Simulation summary

bismuth scandium sulfide BiScS₃ (space group P2₁/m), (10-2) slab, top layer S, then ScS, from the bulk band edges
functional: HSE06 hybrid DFT
ionization potential: 5.77 eV

Ba₂Cd(BO₃)₂ (space group C2/m), (20-1) slab, top layer O, then B
functional: r2SCAN meta-GGA
filled surface states above valence top: 0.65 eV
tensile surface stress averaged over directions: 1.6 N/m

AgAlₓGa₁₋ₓSe₂ (x = 0.75) (space group I-42d), chemically disordered alloy
functional: r2SCAN meta-GGA
mixing energy: 0.6 meV/atom
interaction parameter: 0.013 eV per shared site
density: 5.11 g/cm³
volume above Vegard's law: 0.0 %

skutterudite Ge₃Ir₂S₃, Ir vacancy (V_{Ir}), 18f site, fractional coordinates 0.0, 0.5, 0.75
functional: r2SCAN with HSE06 band edges
remark: further charges may be stable
emission width at 300 K (hole capture at charge -2): 0.25 eV

Cu3O2(AsF6) (space group C2/m), (110) surface, ending in half a plane of F over 2 F
functional: r2SCAN+rVV10
work function: 6.24 eV

yttrium gallium oxide Y₄Ga₂O₉ (space group P2₁/c), Si dopant on a Ga site (Si_{Ga}), Wyckoff site 4e at 0.45, 0.17, 0.12, growth conditions giving the lowest defect formation energy
functional: r2SCAN with HSE06 band edges
formation energy with Fermi level at valence band top (charge +1): -3.71 eV

olivine LiMgAsO₄, (101) slab, top layer a half-occupied layer of Li, then 2 O, from the bulk band edges
functional: HSE06 hybrid DFT
ionization potential: 7.41 eV

Zr(Te₁₋ₓSeₓ)₂ (x = 0.7595) (space group P-3m1), chemically disordered alloy
functional: HSE06 hybrid DFT
least direct gap at the points calculated: 1.47 eV

clinopyroxene CaMgGe₂O₆, (110) slab, top layer O, then Ca, from the bulk band edges
functional: r2SCAN meta-GGA
ionization potential: 6.51 eV

Ca4IrO6 (space group R-3c), Ca and Ir on each other's sites, charge: 0
functional: r2SCAN meta-GGA
energy to exchange two nearby atoms: 3.04 eV

beta-CoGa, (111) slab, top layer a half-occupied layer of Co, then Ga
functional: r2SCAN meta-GGA
outer atoms move out from slab middle (Co): -0.28 Å

intermetallic CrFe₂Rh (space group I4/mmm), (101) slab, top layer Cr, then Fe
functional: r2SCAN meta-GGA
work function: 3.62 eV

K2NiF4-type dicalcium germanate, Ni dopant on a Ge site (Ni_{Ge})
functional: HSE06 hybrid DFT
remark: further charges may be stable
transition level above valence band (0/-1): 1.36 eV
transition level below conduction band (0/-1): 3.72 eV
transition level above valence band (-1/-2): 2.17 eV
transition level below conduction band (-1/-2): 2.92 eV

titanium ruthenium arsenide Ti₂Ru₃As₂ (space group R3m), H at an interstitial site (Hᵢ)
functional: r2SCAN with HSE06 band edges
transition level above valence band (+1/-1): 0.57 eV
transition level below conduction band (+1/-1): 0.32 eV

hexagonal chromium disilicide, (10-11) slab, top layer 2 Si, then Si and, on the other side, top layer Si, then CrSi
functional: r2SCAN meta-GGA
mean surface energy: 2.36 J/m²
mean tensile surface stress averaged over directions: 2.8 N/m

zinc blende cobalt mononitride
functional: r2SCAN meta-GGA
net magnetic moment: 0.00 μB per atom